With PET-OMat-S (machine-learned potential), we obtain for HgZn4S3Se2 (Imm2) a bulk modulus of 60 GPa.

Calculations on Al4 Co2 Cu1 Ru1 (I4/mmm) with PET-OMat-S (machine-learned potential) yield a lowest optical phonon at the zone centre (negative if imaginary) of 136.7 cm⁻¹.

With DFT-HSE06, we obtain for beta-zinc pyrovanadate (-1.5% isotropic strain within the (001) plane) a lattice constant a of 6.831 Å, a lattice constant b of 8.284 Å, a lattice constant c of 5.032 Å, a density of 4.206 g/cm³, a mean distance to the nearest neighbour of 1.748 Å and a shortest distance from Zn to its first shell of neighbours of 1.994 Å.

With DFT-HSE06, we obtain for Cs2BaSrTe2F2 (P4mm) a lattice constant a of 4.972 Å, a lattice constant c of 10.77 Å, a density of 4.888 g/cm³, a mean distance to the nearest neighbour of 3.107 Å, a shortest distance from Ba to its first shell of neighbours of 2.710 Å and a longest distance from Ba to its first shell of neighbours of 2.710 Å.

Calculations on Co8 In3 Mn4 Zn1 (Pm$\bar{3}$m) (-1% isotropic strain within the (110) plane) with DFT-PBEsol yield a magnetic moment of 1.0 μB per atom.

Calculations on ordered Cd$_{0.25}$Hg$_{0.75}$Sn$_{0.5}$Si$_{0.5}$P$_2$ (C2) with DFT-r2SCAN yield a formation energy of -0.1 eV per atom.

With MACE-MPA-0+D3(BJ) (machine-learned potential), we obtain for Ga2 In5 P1 Sb6 (R3m) (+2% isotropic strain within the (0001) plane) an energy relative to the unstrained cell of 7.148 meV/atom and a mean in-plane stress, positive in tension of 1.778 GPa.

With evGW@r2SCAN, we obtain for ordered In$_{0.6}$Al$_{0.4}$P$_{0.2}$Sb$_{0.8}$ (C2) (+3% isotropic strain within the (001) plane) a calculated smallest direct gap of 0.831 eV.

With PET-OMat-S (machine-learned potential), we obtain for Co2 Lu2 O3 Se2 (I4/mmm) (remark: not the ground state) an elastic constant C44 of 15.22 GPa, a Poisson's ratio (Hill average) of 0.348, a longitudinal speed of sound in a polycrystal of 4.039 km/s, a transverse speed of sound in a polycrystal of 1.949 km/s and an elastic Debye temperature of 260.6 K.

With DFT-PBEsol, we obtain for Co4 Ir2 Mo1 Ta1 (Cmmm) (uniaxial strain ε = +0.75% along [001]) a magnetic moment of 0.1 μB per atom.

With HSEsol, we obtain for gamma-lead tetragermanate (+3.6% axial strain along [100] at fixed cross-section) a calculated smallest direct gap of 5.276 eV.

Calculations on ZrSeS (P-4m2) (+1% uniaxial strain along [100]) with PET-MAD-S 1.6 (machine-learned potential) yield an energy relative to the unstrained cell of 0.537 meV/atom and a uniaxial stress, positive in tension of 0.686 GPa.

With DFT-r2SCAN, we obtain for Pd7Sn3 (C2/m) a formation energy of -0.5 eV per atom.

Calculations on Lu1 O6 Sb1 Zr1 (P312) (cell parameters taken from LaZrSbO$_6$) with TASK yield a calculated band gap of 4.3 eV.

With DFT-PBEsol, we obtain for H1 Rb1 Se1 Zn1 (R$\bar{3}$m) an electron effective mass of 0.18 electron masses.

Calculations on RbK2Ag3C6 (C2/m) with EV93 (remark: doubtful) yield a hole mass (harmonic mean over directions) of 1.656 m_e.

Calculations on Cr1 Fe2 Ni5 (I4/mmm) (-2% isotropic strain within the (001) plane) with optB86b-vdW (remark: doubtful) yield a magnetic moment of 0.6 μB per atom.

Calculations on Ag1 Al6 Cu1 Ni2 (P3m1) with DFT-r2SCAN yield a lattice constant a of 4.123 Å, a lattice constant c of 9.989 Å, a density of 5.089 g/cm³ and a mean distance to the nearest neighbour of 2.411 Å.

Calculations on Ca1 H3 Li1 (Pm$\bar{3}$m) with DFT-PBEsol yield a bulk modulus of 51 GPa.

With MN12-SX, we obtain for Cl2 F6 Fe1 (R$\bar{3}$) (under 6 GPa pressure) a magnetic moment of 0.2 μB per atom.

With DFT-HSE06, we obtain for Co4 Mn1 Te6 (R$\bar{3}$) (-2% isotropic strain within the (0001) plane) (remark: not the ground state; doubtful) a volume of 21 Å³ per atom.

With DFT-r2SCAN, we obtain for Ge1 N8 Pb1 Si4 (Pm) a mean distance from the Pb site to its 4 nearest neighbours of 2.077 Å.

Calculations on Ce1 In1 Li2 (P4/mmm) (P4/mmm configuration, 33% heteroatomic pairs) with DFT-PBEsol yield an energy relative to the Fm-3m order of 131.8 meV/atom and a density of states within about 0.4 eV of the Fermi level of 1.750 states/eV per atom.

Calculations on Cu1 Mn2 Ni5 (I4/mmm) with DFT-r2SCAN yield a density of states within about 0.2 eV of the Fermi level of 0.627 states/eV per atom, a spin polarisation near the Fermi level of -47.25 % and a largest spin moment on one atom of 3.664 μB.